formula, case, functional, remark, entropy change on sublimation at 298 K and 1 bar [J/(mol K)]
solid Re(C5H5)(CO)3, "molecular crystal, space group P21/c, 4 formula units per primitive cell, hypothetical packing copied from the Mn analogue", rev-vdW-DF2, "this method missed its lab check on differences between like compounds; probably too high, as the crystal has no thermal expansion or disorder; a very soft mode may overstate the entropy and pressure", 195
solid BiBr3, "molecular crystal, space group P21/c, 4 formula units per primitive cell", rev-vdW-DF2, "this method missed its lab check on differences between like compounds; probably too high, as the crystal has no thermal expansion or disorder; the crystal's bond lengths may be wrong, to judge by measurements", 192
the sublimation Ga2(NMe2)4(Me)2(s) → Ga2(NMe2)4(Me)2(g), "molecular crystal, space group P21/c, 4 formula units per primitive cell, an ordered model of a disordered crystal", rev-vdW-DF2, "this method missed its lab check on differences between like compounds; probably too high, as the crystal has no thermal expansion or disorder", 236
solid Sn(Me)Cl3, "molecular crystal, space group Pna21", rev-vdW-DF2, "this method missed its lab check on differences between like compounds; probably too high, as the crystal has no thermal expansion or disorder", 181